Calculated properties

Q: What does r²SCAN+rVV10 shifted to the HSE06 gap give for GeSi₂H [P3̄m1]?
A: The n⊥c (λ = 589 nm) is 3.45 and the nc(589 nm) is 2.98.

Task: estimate the r²SCAN+U shifted to the HSE06 gap result for Ti₈O₁₃ [R3̄].
Answer: n⊥c (λ = 589 nm) 2.81 and nc(589 nm) 3.02

Q: What does r²SCAN shifted to the HSE06 gap give for CsCrO₃Cl (cesium chlorochromate) [Pnma]?
A: The refractive index na at 589 nm is 1.90, the refractive index for 589 nm light polarised parallel to the b-axis is 1.91 and the nc(589 nm) is 1.82.

Task: estimate the r²SCAN shifted to the HSE06 gap result for KLiMgS2 [I-4m2].
Answer: n⊥c (λ = 589 nm) 1.97 and nc(589 nm) 1.96

Q: What does r²SCAN shifted to the HSE06 gap give for Cu2GaAlO2(AsO4)2 [P21]?
A: The n (λ = 589 nm, E at 38° to a) is 1.66, the 589 nm refractive index for polarization 48° off the c-axis is 1.74 and the refractive index for 589 nm light polarised parallel to the b-axis is 1.77.

Q: What does r²SCAN+rVV10 shifted to the HSE06 gap give for PdSnTe₃ [C2/m]?
A: The n (λ = 589 nm, E at 25° to a) is 3.54, the refractive index for 589 nm light polarised parallel to the b-axis is 4.83 and the 589 nm refractive index for polarization 40° off the c-axis is 4.44.

Q: What does r²SCAN shifted to the HSE06 gap + SOC give for SrBiGaO₄ [Cmcm]?
A: The refractive index na at 589 nm is 2.05, the refractive index for 589 nm light polarised parallel to the b-axis is 2.13 and the nc(589 nm) is 2.28.

Task: estimate the r²SCAN shifted to the HSE06 gap result for Ba₂MnNpS₆ [C2/m].
Answer: refractive index for 589 nm light polarised parallel to the b-axis 2.72, 589 nm refractive index for polarization 5° off the c-axis 2.69 and RI at 589 nm (almost normal to the bc plane) 3.06

Q: What does r²SCAN+rVV10 shifted to the HSE06 gap give for C₁₀H₁₆ClNO₄ [P2₁/m]?
A: The 589 nm refractive index for polarization 39° off the c-axis is 1.57, the refractive index for 589 nm light polarised parallel to the b-axis is 1.73 and the n (λ = 589 nm, E at 46° to a) is 1.77.

Task: estimate the r²SCAN+rVV10 shifted to the HSE06 gap result for HgThCl₆ [R3̄].
Answer: n⊥c (λ = 589 nm) 1.97 and nc(589 nm) 1.98

Q: What does r²SCAN+U shifted to the HSE06 gap give for BaMnP2O7 [P21/c]?
A: The refractive index at 589 nm approximately along c* is 1.65, the refractive index for 589 nm light polarised parallel to the b-axis is 1.66 and the n (λ = 589 nm, E at 8° to a) is 1.67.

Q: What does r²SCAN shifted to the HSE06 gap give for CsCuF₆ [R3̄m]?
A: The n⊥c (λ = 589 nm) is 1.95 and the nc(589 nm) is 2.06.

Q: What does r²SCAN+rVV10 shifted to the HSE06 gap give for RbTl₂TaBr₈ [P2/m]?
A: The RI at 589 nm (almost normal to the bc plane) is 2.30, the 589 nm refractive index for polarization 6° off the c-axis is 2.86 and the refractive index for 589 nm light polarised parallel to the b-axis is 3.10.

Task: estimate the r²SCAN shifted to the HSE06 gap result for RbPb₂PuO₆ [R3].
Answer: n⊥c (λ = 589 nm) 2.66 and nc(589 nm) 2.39

Task: estimate the r²SCAN+rVV10 shifted to the HSE06 gap result for ZnF₂ (zinc fluoride) [Cmce].
Answer: refractive index na at 589 nm 1.52, refractive index for 589 nm light polarised parallel to the b-axis 1.52 and nc(589 nm) 1.46
When ZnF2 (P42/mnm) is measured, the refractive index is 1.495 (at 589 nm, in the basal plane) and the refractive index is 1.525 (at 589 nm, along c).

Task: estimate the r²SCAN+rVV10 shifted to the HSE06 gap result for AlSe (aluminum monoselenide) [C2/m].
Answer: n (λ = 589 nm, E at 30° to a) 2.61, refractive index for 589 nm light polarised parallel to the b-axis 2.71 and 589 nm refractive index for polarization 46° off the c-axis 2.81

Q: What does r²SCAN+rVV10 shifted to the HSE06 gap give for BiCu₂AlSe₄ [I4̄2m]?
A: The n⊥c (λ = 589 nm) is 3.72 and the nc(589 nm) is 3.23.

Q: What does r²SCAN+rVV10 shifted to the HSE06 gap give for C₂HCuN₄O₂ [P2₁2₁2₁]?
A: The refractive index na at 589 nm is 2.96, the refractive index for 589 nm light polarised parallel to the b-axis is 3.28 and the nc(589 nm) is 3.82.

Q: What does r²SCAN shifted to the HSE06 gap give for BaGa₂(P₂O₇)₂ [P1̄]?
A: The 589 nm refractive index for polarization 34° off the c-axis is 1.62, the refractive index at 589 nm for light polarized at 35° to b is 1.63 and the n (λ = 589 nm, E at 48° to a) is 1.64.

Task: estimate the r²SCAN+rVV10 shifted to the HSE06 gap result for FrGdZnTe3 [Cmcm].
Answer: refractive index na at 589 nm 2.97, refractive index for 589 nm light polarised parallel to the b-axis 2.67 and nc(589 nm) 2.93

Task: estimate the r²SCAN shifted to the HSE06 gap result for KSnPS₄ [P2₁/c].
Answer: 589 nm refractive index for polarization 12° off the c-axis 2.33, refractive index for 589 nm light polarised parallel to the b-axis 2.56 and n (λ = 589 nm, E at 51° to a) 2.58

Task: estimate the r²SCAN shifted to the HSE06 gap result for CuHgSBr [Pbam].
Answer: refractive index na at 589 nm 2.96, refractive index for 589 nm light polarised parallel to the b-axis 2.85 and nc(589 nm) 2.45

Task: estimate the r²SCAN+rVV10 shifted to the HSE06 gap result for Cs₆K₃AlSb₄ [P6₃/mmc].
Answer: n⊥c (λ = 589 nm) 3.48 and nc(589 nm) 2.74

Task: estimate the r²SCAN+U shifted to the HSE06 gap result for BaCr(PO₄)₂ [C2/m].
Answer: n (λ = 589 nm, E at 33° to a) 1.84, 589 nm refractive index for polarization 39° off the c-axis 2.08 and refractive index for 589 nm light polarised parallel to the b-axis 2.16

Task: estimate the r²SCAN shifted to the HSE06 gap result for Hf₂Ni₂AlBi [I4̄2d].
Answer: n⊥c (λ = 589 nm) 4.49 and nc(589 nm) 4.71

Q: What does r²SCAN shifted to the HSE06 gap give for Y₆PoO₁₂ [R3̄]?
A: The n⊥c (λ = 589 nm) is 2.06 and the nc(589 nm) is 2.04.

Q: What does r²SCAN shifted to the HSE06 gap + SOC give for Li₂PbHfF₈ [I4̄]?
A: The n⊥c (λ = 589 nm) is 1.63 and the nc(589 nm) is 1.64.

Task: estimate the r²SCAN+rVV10 shifted to the HSE06 gap result for Sr₃SiH₂ [Cmcm].
Answer: refractive index na at 589 nm 2.89, refractive index for 589 nm light polarised parallel to the b-axis 4.58 and nc(589 nm) 2.81

Q: What does r²SCAN+rVV10 shifted to the HSE06 gap give for C₉H₇NO₂ [P2₁]?
A: The n (λ = 589 nm, E at 23° to a) is 1.58, the refractive index for 589 nm light polarised parallel to the b-axis is 1.98 and the 589 nm refractive index for polarization 17° off the c-axis is 2.06.

Q: What does r²SCAN shifted to the HSE06 gap give for BaCdZn₂F₈ [P1̄]?
A: The refractive index at 589 nm for light polarized at 36° to b is 1.50, the refractive index at 589 nm for light polarized at 54° to b is 1.52 and the 589 nm refractive index for polarization 34° off the c-axis is 1.52.

Task: estimate the r²SCAN shifted to the HSE06 gap result for CsLaSiO4 [P21/m].
Answer: refractive index at 589 nm approximately along c* 1.71, refractive index for 589 nm light polarised parallel to the b-axis 1.72 and n (λ = 589 nm, E at 4° to a) 1.76

Task: estimate the r²SCAN+rVV10 shifted to the HSE06 gap result for Cs₂Pm₂PaSe₆ [C2/m].
Answer: refractive index along c* at a wavelength of 589 nm 2.16, refractive index for 589 nm light polarised parallel to the b-axis 2.50 and refractive index na at 589 nm 2.50